DFT results

HSE06 predicts that LiBiSe2 (#166) has a bulk modulus in HSE06 of 40 GPa, a shear modulus in HSE06 of 24 GPa and a Young's modulus in HSE06 of 59 GPa.

HSE06+D3 predicts that AgSbTe3 (#160) has a bulk modulus in HSE06 of 65 GPa, a shear modulus in HSE06 of 13 GPa and a Young's modulus in HSE06 of 37 GPa.